First-principles data

According to CHGNet 0.3.0 (machine-learned potential), Rb₃WO₃F₃ in R3 has a shear modulus (Hill average) of 9.03 GPa, a Young's modulus (Hill average) of 24.10 GPa, an elastic constant C11 of 41.37 GPa, an elastic constant C12 of 22.10 GPa, an elastic constant C13 of 19.18 GPa and an elastic constant C33 of 24.88 GPa.
According to GGA-PBEsol, Cs2NaRhCl6 in P-3m1 has a formation energy of -1.5 eV per atom.
According to WC, PtCuPSe2 in Cmc21 has a density of states within about 0.2 eV of the Fermi level of 0.149 states/eV per atom.
At the HSE06 hybrid DFT level, Zr₂CSn in R3̄m shows a bulk modulus of 132 GPa.
According to GGA-PBEsol, K₂V₂Br₅Cl in Amm2 (remark: not the ground state; without LO-TO splitting) has a highest zone-center phonon of 308 cm⁻¹.
According to MACE-MPA-0 (machine-learned potential), La₃FeBi in R3m (+2% biaxial strain in the (0001) plane) has an energy relative to the unstrained cell of 6.890 meV/atom and a mean in-plane stress, positive in tension of 1.804 GPa.
According to PBEsol0, RbCrS₂ in R3m (+1% biaxial strain in the (10-10) plane) has a largest spin moment on one atom of 3.021 μB, an energy relative to the unstrained cell of 1.710 meV/atom and a mean in-plane stress, positive in tension of 1.296 GPa.
According to HISS, TaGeSi in I4mm has a density of states within about 0.2 eV of the Fermi level of 0.208 states/eV per atom and a mean Fermi velocity of 10.16 10⁵ m/s.
According to r2SCAN meta-GGA, Ag₂Cu₃In in P6̄2m has a density of 9.523 g/cm³, a mean distance to the nearest neighbour of 2.743 Å, a lattice constant a of 4.868 Å, a lattice constant c of 4.428 Å and a mean distance from the Ag site to its 12 nearest neighbours of 2.776 Å.
According to r²SCAN+D3(BJ)-ATM, Ba₄SeS₂Te in Pmmm (+1.5% uniaxial strain along [001]) has a lowest optical phonon at the zone centre (negative if imaginary) of 40.26 cm⁻¹, a mean electronic relative permittivity of 4.758 and a long-wavelength refractive index (mean over directions) of 2.181.
At the PET-OMAD-S (machine-learned potential) level, ordered AlAs₀.₈Sb₀.₂ in R3m (remark: without LO-TO splitting) shows a highest zone-center phonon of 370 cm⁻¹.
At the r2SCAN meta-GGA level, TiGe₂ in I4/mmm (on the lattice of WGe2) (remark: without LO-TO splitting) shows a highest zone-center phonon of 245 cm⁻¹.